r2SCAN+rVV10 predicts that the reaction [C3H7O]* + Mo(CO)6 → [C3H7O]Mo(CO)5* + CO at a full inhibitor layer of isopropanol (bound by iPrOH + OH* → C3H7O* + H2O; 3.6 per nm²), less one molecule per cell, on non-crystalline Al2O3 with 7.2 surface OH groups per square nanometer (1.11 nm² supercell) (remark: one patch of a glass that a learned potential made; the slab has a lower form) has a Bader charge of the reacting O atom at the transition state of -1.36 e, a Bader charge of the reacting Mo atom at the transition state of 1.45 e and a Bader charge of the reacting C atom at the transition state of 1.17 e.